First-principles data

r2SCAN on HSE06 geometries predicts that silicon replacing zirconium (Si$_{Zr}$) in monoclinic ZrO$_{2}$ [P2$_{1}$/c] (charge +1, spin 1/2, about C1 symmetry, nucleus: Zr with 7 O at 2.03 to 2.29 Å, 2.12 Å from the atom with the most spin) (remark: the isotropic part lacks core polarization; in a test radical the isotropic part was over 25% off the all-electron value) has a Zr-91 spin-dipolar hyperfine constant A$_{dip}$ (A∥ = A$_{iso}$ + 2A_dip) of 0.60 MHz.